DFT results

Ir2Ga5 in C2/c; r2SCAN; average first-shell bond length around the Ga site 2.797 angstrom